First-principles data

According to RPBE on rescaled r2SCAN geometries, a freestanding 0.43-nm-diameter nanowire oriented along the [100] direction of N1 Ta1 (Fm3̄m, cubic) (6 atoms/cell, cell formula Ta₃N₃, 300 K, I ∥ wire axis) (remark: not checked against measurements) has a conductance in the ballistic limit of 2.35 G₀, a ballistic Landauer conductance per cross-sectional area G/A of 1.23 ×10¹⁵ S/m², a specific ballistic conductance (G/A) divided by its bulk value of 0.848 and a σ/σ_bulk (same constant τ) of 0.468.
At the RPBE on rescaled r2SCAN geometries level, a freestanding 0.62-nm-diameter nanowire oriented along the [0001] direction of Al3 Pt2 (P3̄m1, trigonal) (10 atoms/cell, cell formula Al₆Pt₄, 300 K, I ∥ wire axis) (remark: not checked against measurements; gapped, so only thermal carriers conduct and the value is very unsure) shows a conductance in the ballistic limit of 0.0799 G₀, a ballistic Landauer conductance per cross-sectional area G/A of 0.0197 ×10¹⁵ S/m², a specific ballistic conductance (G/A) divided by its bulk value of 0.0609 and a σ/σ_bulk (same constant τ) of 0.0310.
According to RPBE on rescaled r2SCAN geometries, a freestanding 0.64-nm-diameter nanowire oriented along the [110] direction of Al1 Mo3 (Pm3̄n, cubic) (15 atoms/cell, cell formula Al₄Mo₁₁, 300 K, I ∥ wire axis) (remark: not checked against measurements) has a ballistic conductance G_b with E_F shifted by -0.2 eV of 1.83 G₀, a ballistic conductance G_b with E_F shifted by -0.1 eV of 1.19 G₀, a ballistic conductance G_b with E_F shifted by +0.1 eV of 2.47 G₀ and a ballistic conductance G_b with E_F shifted by +0.2 eV of 2.52 G₀.
At the DFT-r2SCAN level, a free-standing 0.78 nm diameter [001] nanowire of TiSi2 (Cmcm) (12 atoms per repeat, as Ti4Si8, 300 K, current along the wire) (remark: not checked against measurements; magnetic here, unlike the bulk, perhaps spuriously) shows a conductance in the ballistic limit of 2.86 G₀, a ballistic Landauer conductance per cross-sectional area G/A of 0.464 ×10¹⁵ S/m², a specific ballistic conductance (G/A) divided by its bulk value of 1.24, a σ/σ_bulk (same constant τ) of 0.818 and a G↑/(G↑ + G↓) in the ballistic limit (↑ = majority spin) of 64 %.
At the DFT-r2SCAN level, a freestanding 0.94-nm-diameter nanowire oriented along the [111] direction of Os1 Si1 (Pm3̄m, cubic) (28 atoms/cell, cell formula Os₁₄Si₁₄, 300 K, I ∥ wire axis) (remark: not checked against measurements) shows a ballistic conductance G_b with E_F shifted by -0.2 eV of 7.01 G₀, a ballistic conductance G_b with E_F shifted by -0.1 eV of 7.48 G₀, a ballistic conductance G_b with E_F shifted by +0.1 eV of 5.73 G₀ and a ballistic conductance G_b with E_F shifted by +0.2 eV of 4.57 G₀.
At the RPBE on rescaled r2SCAN geometries level, a freestanding 1.06-nm-diameter nanowire oriented along the [001] direction of Al3 Ti1 (I4/mmm, tetragonal) (D022, Al₃₆Ti₁₂ per repeat unit (48 atoms), T = 300 K, conduction along the nanowire axis) (remark: not checked against measurements; partly reconstructed from the ideal cut; functionals differ widely on its moments) shows a conductance in the ballistic limit of 3.45 G₀, a ballistic Landauer conductance per cross-sectional area G/A of 0.297 ×10¹⁵ S/m², a specific ballistic conductance (G/A) divided by its bulk value of 0.607, a σ/σ_bulk (same constant τ) of 0.450 and a G↑/(G↑ + G↓) in the ballistic limit (↑ = majority spin) of 48 %.
At the PBEsol on rescaled r2SCAN geometries level, a freestanding 0.45-nm-diameter nanowire oriented along the [21̄1̄0] direction of Re (P6₃/mmc, hexagonal) (3 atoms/cell, 300 K, I ∥ wire axis) (remark: not checked against measurements; functionals differ widely on its moments) shows a conductance in the ballistic limit of 4.01 G₀, a ballistic Landauer conductance per cross-sectional area G/A of 1.96 ×10¹⁵ S/m², a specific ballistic conductance (G/A) divided by its bulk value of 1.69 and a σ/σ_bulk (same constant τ) of 1.47.
At the PBEsol on rescaled r2SCAN geometries level, a freestanding 0.95-nm-diameter nanowire oriented along the [0001] direction of Si2 V1 (P6₂22, hexagonal) (36 atoms/cell, cell formula V₁₂Si₂₄, 300 K, I ∥ wire axis) (remark: not checked against measurements) shows a conductance in the ballistic limit of 2.29 G₀, a ballistic Landauer conductance per cross-sectional area G/A of 0.250 ×10¹⁵ S/m², a specific ballistic conductance (G/A) divided by its bulk value of 0.573, a σ/σ_bulk (same constant τ) of 0.192 and a G↑/(G↑ + G↓) in the ballistic limit (↑ = majority spin) of 53 %.
According to PBEsol on rescaled r2SCAN geometries, a freestanding 0.86-nm-diameter nanowire oriented along the [110] direction of Al1 Nb3 (Pm3̄n, cubic) (24 atoms/cell, cell formula Al₆Nb₁₈, 300 K, I ∥ wire axis) (remark: not checked against measurements; functionals differ widely on its moments) has a conductance in the ballistic limit of 1.71 G₀, a ballistic Landauer conductance per cross-sectional area G/A of 0.235 ×10¹⁵ S/m², a specific ballistic conductance (G/A) divided by its bulk value of 0.236, a σ/σ_bulk (same constant τ) of 0.0976 and a proportion of the ballistic conductance G_bal in the spin channel with the higher transmission of 50 %.
At the PBEsol + non-self-consistent spin-orbit coupling on rescaled r2SCAN geometries level, a freestanding 0.63-nm-diameter nanowire oriented along the [0001] direction of Al3 Ir1 (P6₃/mmc, hexagonal) (16 atoms/cell, cell formula Al₁₂Ir₄, 300 K, I ∥ wire axis) (remark: not checked against measurements; partly reconstructed from the ideal cut; very sensitive to the Fermi level) shows a conductance in the ballistic limit of 1.54 G₀, a ballistic Landauer conductance per cross-sectional area G/A of 0.378 ×10¹⁵ S/m², a specific ballistic conductance (G/A) divided by its bulk value of 1.00 and a σ/σ_bulk (same constant τ) of 0.747.
According to PBEsol on rescaled r2SCAN geometries, a freestanding 0.97-nm-diameter nanowire oriented along the [101̄0] direction of Nb1 Si2 (P6₂22, hexagonal) (42 atoms/cell, cell formula Nb₁₄Si₂₈, 300 K, I ∥ wire axis) (remark: not checked against measurements) has a ballistic conductance G_b with E_F shifted by -0.2 eV of 2.75 G₀, a ballistic conductance G_b with E_F shifted by -0.1 eV of 2.57 G₀, a ballistic conductance G_b with E_F shifted by +0.1 eV of 2.70 G₀ and a ballistic conductance G_b with E_F shifted by +0.2 eV of 2.90 G₀.
According to DFT-r2SCAN, a freestanding 0.96-nm-diameter nanowire oriented along the [110] direction of Al3 Zr1 (I4/mmm, tetragonal) (D0_23, 24-atom axial repeat (Al₁₈Zr₆), T = 300 K, axial transport) (remark: not checked against measurements; magnetic here, unlike the bulk, perhaps spuriously; functionals differ widely on its moments; another spin state competes) has a conductance in the ballistic limit of 2.08 G₀, a ballistic Landauer conductance per cross-sectional area G/A of 0.220 ×10¹⁵ S/m², a specific ballistic conductance (G/A) divided by its bulk value of 0.513, a σ/σ_bulk (same constant τ) of 0.157 and a G↑/(G↑ + G↓) in the ballistic limit (↑ = majority spin) of 91 %.